transition-state theory on optB88-vdW//r²SCAN+rVV10 gives Mo(CO)6 adsorbed on a full inhibitor layer of pivalic acid (bound by tBuCOOH → C5H9O* + O* + ½ H2; 2.6 per nm²) on bare Mo(110) (1.54 nm² cell, gas at 10 Pa) (remark: not checked against measurements; with estimated vibrations) a log10 θeq of the intact molecule at 250 °C, neglecting reactions of -8.2. DD-PBE0 on HSE06 geometries predicts that In on Hf's site next to a vacancy of O in monoclinic HfO2 (P21/c) (charge -2, spin 1/2, on the O site with 3 Hf at a mean 2.08 Å, about C1 symmetry, nucleus: O with 4 Hf at 2.13 to 2.26 Å, 2.2 Å from the atom with the most spin) has a ¹⁷O Fermi contact term of -2.18 MHz, an anisotropic ¹⁷O hyperfine coupling constant b (A∥ = a + 2b) of -6.13 MHz, a ¹⁷O NQCC of -0.30 MHz and a spin density integrated over the atom's Voronoi cell of 0.076 electrons.